Simulation summary

| Formula | System | Theory | Remark | Result |
|---|---|---|---|---|
| c-In2O3 | Re at the In position (ReIn), indium site having 6 oxygen neighbours, mean distance 2.19 Å, excess of spin-up over spin-down worth 0 μB at charge +4 and 1 μB at charge +3 | HISS | such values missed their lab check | relaxation energy (charge +4, from the geometry of charge +3) 0.89 eV; Huang Rhys factor (charge +4, from the geometry of charge +3) 19; effective phonon energy (charge +4, along the +4/+3 configuration coordinate) 42 meV; relaxation energy (charge +3, from the geometry of charge +4) 0.91 eV; Huang Rhys factor (charge +3, from the geometry of charge +4) 20; effective phonon energy (charge +3, along the +4/+3 configuration coordinate) 41 meV |
| Ti diffusion along the coincidence interface of Ru(0001) with O-terminated α-quartz SiO2(0001) | matched at 13:4 surface cells, rotated by 13.9°, SiO2 strained by -0.9% and -0.9% | PBEsol | the same calculation in r2SCAN missed its lab check; an idealized interface; may depend on the cell's width; metastable, as the host can rebuild around the defect | segregation energy from its most stable site in bulk Ru (negative if bound) -2.95 eV |
| ZnSe | interstitial H atom (H(i)), M_tot = 1 μ_B at q = 0, M_tot = 0 μ_B at q = -1 | HISS | one charge is never the lowest (negative U); such values missed their lab check | relaxation energy (charge 0, from the geometry of charge -1) 1.03 eV; relaxation energy (charge -1, from the geometry of charge 0) 1.12 eV |
| hydroxylated α-cristobalite SiO2(101) (single silanols, 4.9 OH/nm²) | band of the bend of OH bonded to Hf and Si (one mode per cell) at the reacting site after the step O-H* + HfI4 → O-HfI3* + HI, 1.6 nm² surface cell | PBEsol | not checked against measurements; the product may have lower forms; rough, from few k-points | infrared intensity (per cell, summed over both in-plane directions) 120 km/mol |